We ran MS-PBEl on tetragonal TiMn2Pt [P4/mmm, tetragonal] (collinear uudd ordering) and found that its density of states within about 0.4 eV of the Fermi level is 1.037 states/eV per atom and its largest spin moment on one atom is 3.226 μB.
When monoclinic FePt3Pd8 [P2/m, monoclinic] (keeping the FePt3Ni8 lattice) is calculated with PBEsol, the density of states within about 0.4 eV of the Fermi level is 1.088 states/eV per atom, the spin polarisation near the Fermi level is -3.85 % and the largest spin moment on one atom is 2.823 μB.